Crystal, Case, Theory, Remark, Arrhenius activation energy of the reaction from the adsorbed state (400 °C) [eV], Log10 of the rate constant of the reaction from the adsorbed state in s⁻¹ (400 °C), "Log10 of the forward rate per site in s⁻¹, ignoring the reverse reaction (400 °C)"
amorphous SiO2 with 4.1 OH/nm², "reaction MoF6 → MoF5* + F* at a full inhibitor layer of trimethoxy(propyl)silane (bound by Si(nPr)(OMe)3 + H* → SiC5H13O2* + CH4O; 2.8 per nm²), less one molecule per cell,, 1.45 nm² slab cell, gas phase at 10 Pa", transition-state theory on HSE06-D3(BJ)//r2SCAN+rVV10, not checked against measurements; an unconfirmed saddle; one patch of a glass that a learned potential made; the slab has a lower form; with estimated vibrations, 0.93, 4.1, -4.2